Li2TeI3Br3 (Cm); SCAN (remark: doubtful: it includes the strain energy of another functional's geometry); mixing enthalpy with respect to P-31m Li2TeI6 and P-31m Li2TeBr6 6.468 meV atom⁻¹